Simulation summary

| Compound | Space group | System | Functional | Result |
|---|---|---|---|---|
| AlCuBaSi2 | I-4m2, No. 119 | point defect Sn(Si), substitution level 1/10 | r2SCAN+SOC | mean density of states in a window of roughly ±0.4 eV centred on E_F 0.235 states/eV per atom |
| C15 TaV2 | Fd-3m | - | DFT (PBEsol) | mean density of states in a window of roughly ±0.4 eV centred on E_F 1.304 states/eV per atom |
| NiAs-type NbS | P63/mmc | - | mBEEF | mean density of states in a window of roughly ±0.2 eV centred on E_F 0.646 states/eV per atom; ⟨v_F⟩ 5.717 10⁵ m/s |
| NaSnF2Br | P21/m | (010) surface, 8.1 Å film | hybrid DFT (HSE06) | theoretical direct band gap 4.261 eV |